Calculated properties

bare Rh(111), surface Rh atom (bonded to H and 9 Rh; level with the adsorbate-free surface's top heavy atom; one of 2 alike) beside the adsorbed product of the step Me* → CH2* + H* (earlier: Me is adsorbed alone), coverage 1.01 per nm²
functional: RPBE ΔSCF on r2SCAN+rVV10 geometries
remark: the product may have lower forms
Rh 3d5/2 core-level binding energy relative to EF (calibrated against one experimental peak): 306.81 eV
ΔEB(Rh 3d5/2) relative to the substrate line: -0.41 eV